Simulation summary

zinc-blende GaAs in F-43m, B on Ga's site next to a vacancy of As, charge +1, atom: B with 3 As at 2.05 to 2.06 Å, part of the defect; r2SCAN (remark: the vacancy's electrons may be shared out unevenly); net Bader charge on B in the ground state: 0.18 e
cubic Mo in Im3̄m, under a constant hydrostatic pressure of 4 GPa, in tension along [100], other stresses relaxed, stress and strain counted from the hydrostatic state; r2SCAN (remark: not checked against measurements); theoretical tensile strength, taken at the first true-stress peak: 32.6 GPa; nominal tensile strain at the stress maximum: 12.5 %
gaseous Te(OH)(OiPr), name: hydroxo(isopropoxo)tellurium; ωB97X-D3(BJ); energy of zero-point vibrations: 3.064 eV
LaCl₃(101̄0), top La atom (originally bonded to 8 Cl) carrying 3 CH3 (the surface has 3 Cl fewer), 1.96 nm² cell; r²SCAN+rVV10; Bader charge of the La atom: 2.05 e; overall QTAIM (Bader) charge of the ligands: -1.90 e; outward displacement Δz of the lanthanum atom: 0.03 Å; shortest bond length between the La atom and the surface: 2.93 Å; remaining surface coordination of the La atom, ligands excluded: 5
3-layer InSe slab with the stacking sequence AbbA BccB CaaC, sites lettered from the bottom, anions in capitals; optB86b-vdW (remark: not checked against measurements); distance between neighboring atomic planes at the interface of layers 1 and 2 from the bottom: 3.011 Å; distance between neighboring atomic planes at the interface of layers 2 and 3 from the bottom: 3.011 Å
fluorinated (1̄11)-oriented slab of monoclinic ZrO₂ with 18.0 × 10¹⁴ fluorine atoms per cm², reaction Zr(NH3)* + NH3(g) → Zr(NH3)2* at a top Zr atom (originally bonded to already come out onto the surface, 6.4 Å from its site, and has 6 F), in a rebuilt form of the surface, 1.33 nm² cell; r²SCAN+rVV10 (remark: not checked against measurements; includes a rearrangement of the surface; the surface has many rebuilt forms, and lower ones may exist; the surface is metastable, as it has a lower form); ΔE of ligand uptake: -1.44 eV
zincite (ZnO), Sn_Zn–Sn_Zn complex, charge +2, atom: O with 1 Sn at 2.02 Å and 3 Zn at 2.06 to 2.07 Å, 2.0 Å from the defect; PBEsol ΔSCF on r²SCAN geometries (remark: such values missed their lab check); binding-energy shift of the O 1s photoemission peak from its position in the defect-free material: 1.30 eV
gas-phase reaction [Mo(OH)4]2 → 2 Mo(OH)4; PBE0-D3(BJ) (remark: not checked against measurements; a ground state's spin is unsure); dissociation enthalpy at 298 K: 175.9 kJ mol⁻¹; reaction entropy at a temperature of 298 K and a pressure of 1 bar: 221 J/(mol K)
InGaZnO₄ (amorphous), Ga atom (bonded to 4 O at 1.83 to 1.90 Å), defect-free, quenched sample 4; r2SCAN (remark: such values missed their lab check; a learned potential made the glass; the sign means little, as η is near 1); ⁷¹Ga QCC (C_Q): -14.7 MHz; electric-field-gradient (EFG) asymmetry η: 0.99
amorphous indium gallium zinc oxide with an atomic ratio of In:Ga:Zn = 3:1:2, O atom (bonded to 3 In and 1 Zn; 3.76 Å from the defect) at an O vacancy holding two H (charge +2; as one H on metal and a hydroxyl; the missing O was bonded to 2 In and 1 Ga; nearest metals In at 2.1 Å, In at 2.4 Å, Ga at 2.4 Å, Ga at 3.2 Å and Zn at 3.5 Å); r2SCAN (remark: not checked against measurements; a learned potential made the glass; without the cell's charged background, about 0.2 eV higher per unit of positive charge; with the core hole its sign may differ); O 1s binding energy shift in the initial-state approximation, relative to the O mean in the pristine film: 0.20 eV; initial-state contribution to the O 1s binding energy shift, referenced to the same atom with no defect present: 0.17 eV
w-AlN:La with La at 16.7% of cation sites, filling adjacent (0001) cation layers successively, stress-free, Al40La8N48 cell; r²SCAN+rVV10; average Bader charge of Al: 2.49 e; average Bader charge of La: 1.69 e; average Bader charge of N: -2.35 e
OH-terminated amorphous SiO₂ (4.1 OH nm⁻²), Cl atom (in a molecule with no bond to the surface; bonded to Si; one of 6 alike) of intact adsorbed Si2Cl6, coverage 0.69 per nm²; PBEsol ΔSCF on r²SCAN+rVV10 geometries (remark: not checked against measurements; one small patch, and a learned potential made the glass; the surface is metastable, as it has a lower form); EB(Cl 2p3/2) − EB(Cl 2p3/2, Cl bonded to Si in Si₂Cl₆ gas): -0.65 eV
RuSi in Pm-3m, free-standing 1.24 nm thick (110) film, 6 atomic layers, 300 K, current along [001]; RPBE on rescaled r²SCAN geometries (remark: not checked against measurements); Sharvin conductance per unit width with EF shifted by -0.2 eV: 12.4 G₀/nm; Sharvin conductance per unit width with EF shifted by -0.1 eV: 12.1 G₀/nm; Sharvin conductance per unit width with EF shifted by +0.1 eV: 11.2 G₀/nm; Sharvin conductance per unit width with EF shifted by +0.2 eV: 10.8 G₀/nm
(010) facet of monoclinic ZrO₂ (space group P21/c), bare, lowest termination found; r²SCAN+rVV10 (remark: not checked against measurements); surface energy: 1.62 J/m²
amorphous Ta₂O₅ surface with an OH density of 4.7 nm⁻², reaction O-H* + Hf(MeCp)2Me(OMe) → O-Hf(MeCp)2(OMe)* + CH4 (Hf(MeCp)2Me(OMe) = methoxo(methyl)bis(methylcyclopentadienyl)hafnium), 1.27 nm² cell, gas at 10 Pa; transition-state theory on HSE06-D3(BJ)//r²SCAN+rVV10 (remark: not checked against measurements; one patch of a glass that a learned potential made; the slab has a lower form); EA (Arrhenius) for volatile product desorption at 250 °C: 0.13 eV; log10 of the desorption rate constant of the gaseous product in s⁻¹ at 250 °C: 12.1
Ga/Nb co-substituted ZrO₂ (monoclinic, P21/c) with cation fractions of 12.5% and 12.5%, respectively, stress-free, one quasi-random Zr24Ga4Nb4O64 cell; LDA (remark: not checked against measurements); orientationally averaged ε∞: 5.46
amorphous indium gallium zinc oxide with an atomic ratio of In:Ga:Zn = 5:1:3, Zn atom (bonded to 4 O; to 5 O without the defect; 3.99 Å from the defect) at an O vacancy (charge 0; the missing O was bonded to 2 In, 1 Ga and 1 Zn; nearest metals Ga at 1.7 Å, Zn at 1.7 Å, In at 2.5 Å, In at 3.0 Å and Ga at 3.5 Å); r2SCAN (remark: such values missed their lab check; a learned potential made the glass); zinc-67 quadrupolar coupling C_Q: 18.8 MHz; electric-field-gradient (EFG) asymmetry η: 0.25
Ru(0001), with a quarter layer of O in hcp hollows (2×2), after adsorbing 7.9 Cl per nm², 1.01 nm² cell; r²SCAN+rVV10 (remark: from a provisional projection); mean ICOHP before surface modification of the Ru–O and Ru–Ru backbonds that stay unbroken (surface Ru that binds 1 of the added Cl atoms): -1.64 eV; ⟨ICOHP⟩ after modification (intact back bonds to O and Ru, surface Ru with 1 added Cl): -1.59 eV
amorphous HfSiO4; r²SCAN+rVV10 (remark: a learned potential made the glass); theoretical band gap including tail states: 4.77 eV
amorphous indium gallium zinc oxide with an atomic ratio of In:Ga:Zn = 1:2:1, O atom (bonded to 3 Ga; 2.72 Å from the defect) at interstitial H (charge -1; as H on metal; nearest metals Ga at 1.6 Å, Ga at 2.4 Å, Ga at 2.7 Å, Ga at 2.8 Å and Zn at 3.4 Å); r2SCAN (remark: not checked against measurements; a learned potential made the glass; usually not the lowest form at this charge; without the cell's charged background, about 0.2 eV higher per unit of positive charge; with the core hole its sign may differ); O 1s binding energy shift in the initial-state approximation, relative to the O mean in the pristine film: 0.60 eV; initial-state contribution to the O 1s binding energy shift, referenced to the same atom with no defect present: -0.06 eV
hexagonal wurtzite GaN(0001) slab between the C-terminated (111) surfaces of two TaC electrodes shorted together, 8 cation planes thick, rock-salt TaC strained to fit the film, single domain; LDA on r²SCAN+rVV10 geometries (remark: the same calculation in HSE06 missed its lab check; an interface reacted; in GaN, electron barriers came out too high and hole barriers too low); electron Schottky barrier height with polarization pointing away from the interface: 0.52 eV; electron barrier Φe at the interface with positive bound polarization charge: 1.28 eV; hole barrier height for polarization directed away from the interface: 1.44 eV; Schottky barrier for holes ΦBp (P toward the contact): 0.68 eV
F* on clean Re(0001), coverage 0.95 per nm²; RPBE; shortest interfacial F-Re bond, adsorbate F to substrate Re: 2.27 Å
gas-phase reaction Ru(C2H5)Cp(CO)2 + Si(OH)(CH3)(OSiH3)2 → Ru(OSi(CH3)(OSiH3)2)Cp(CO)2 + C2H6, second reactant: a molecular model of a silanol beside a methyl; surface modeled: a low-k organosilicate; ωB97M-V//ωB97X-D3(BJ) (remark: not checked against measurements); ΔrH(298 K): -27.4 kJ mol⁻¹; free enthalpy of reaction ΔrG at 100 °C and 1 bar: -6.4 kJ mol⁻¹; free enthalpy of reaction ΔrG at 200 °C and 1 bar: -0.2 kJ mol⁻¹; free enthalpy of reaction ΔrG at 300 °C and 1 bar: 6.3 kJ mol⁻¹; free enthalpy of reaction ΔrG at 400 °C and 1 bar: 13.0 kJ mol⁻¹
ZrO₂ (polar orthorhombic Pca2₁) doped with Er on 18.8% of the cation sublattice and charge-balanced by vacancies on 4.69% of O sites, stress-free, one quasi-random Zr26Er6O61 cell; r²SCAN+rVV10 (remark: the polar phase is strongly distorted; a more distorted form of the stress-free polar phase is lower; linear only in small fields); mean static relative permittivity at constant strain: 29.8; static dielectric constant for E ∥ a (long axis), clamped cell: 22.5; static dielectric tensor component ε22 at constant strain: 26.5; polar-axis (c) static dielectric constant, strain-clamped: 40.3